| Formula | System | Theory | Remark | Result |
|---|---|---|---|---|
| non-crystalline SiO$_2$ with 4.1 surface OH groups per square nanometer | reaction O-H* + Mo(cht)(CO)3 → O-Mo(CO)3(cht·H)* (Mo(cht)(CO)3 = tricarbonyl(cycloheptatriene)molybdenum), 10 Pa gas pressure, 1.45 nm² cell | transition-state theory on r2SCAN+rVV10 | this method missed its lab check on sticking probabilities; a lower path may exist; one patch of a glass that a learned potential made; the slab has a lower form | activation energy for reaction out of the adsorbed state from the Arrhenius equation at 250 °C 1.08 eV; log10 of the frequency factor for reaction of the adsorbed molecule in s⁻¹ at 250 °C 13.8; log10 k$_{fwd}$ (k$_{fwd}$ in s⁻¹, adsorbed reactant) at 250 °C 3.4; base-10 logarithm of the reverse rate coefficient in s⁻¹ at 250 °C 2.7; log10 of the one-way (forward) rate per site in s⁻¹ at 250 °C, with no reverse reaction -1.6 |
| amorphous Si$_3$N$_4$ with 4.3 NH$_2$ and 4.3 NH per 100 Å² of surface | reaction N-H* + SiH3(NiPr2) → N-SiH3* + HNiPr2 (SiH3(NiPr2) = (diisopropylamino)silane), 10 Pa gas pressure, 1.16 nm² cell | transition-state theory on ωB97M-V//r2SCAN+rVV10 | r2SCAN+rVV10 missed its lab check on sticking probabilities; a lower path may exist; its edge-sharing tetrahedra may be unusually reactive; one patch of a glass that a learned potential made; the slab has a lower form | activation energy for reaction out of the adsorbed state from the Arrhenius equation at 250 °C 1.25 eV; log10 k$_{fwd}$ (k$_{fwd}$ in s⁻¹, adsorbed reactant) at 250 °C -0.6; base-10 logarithm of the reverse rate coefficient in s⁻¹ at 250 °C -3.1; log10 of the reaction probability at 250 °C -11.9 |
| clean (0001) surface of ruthenium | reaction Hf(NMe2)4 → C8H23HfN4* + H* (by C-H scission; Hf(NMe2)4 = tetrakis(dimethylamido)hafnium) at a full inhibitor layer of acetic acid (bound by AcOH → C2H3O2* + ½ H2; 7.6 per nm²), less one molecule per cell,, 10 Pa gas pressure, 1.57 nm² cell | transition-state theory on r2SCAN+rVV10 | not checked against measurements; an unconfirmed saddle; with estimated vibrations | activation energy for reaction out of the adsorbed state from the Arrhenius equation at 250 °C 0.70 eV; log10 of the frequency factor for reaction of the adsorbed molecule in s⁻¹ at 250 °C 8.6; log10 k$_{fwd}$ (k$_{fwd}$ in s⁻¹, adsorbed reactant) at 250 °C 1.8; log10 of the reaction probability at 250 °C -12.4 |